Task: estimate the HSE06+SOC result for CB electrons in Ag2HgSnTe2S2 (No. 5).
Answer: thermopower at 600 K for a doping level of 1e+18 cm⁻³ -297 μV K⁻¹, thermopower at 600 K for a doping level of 1e+19 cm⁻³ -130 μV K⁻¹ and thermopower at 600 K for a doping level of 1e+20 cm⁻³ -67 μV K⁻¹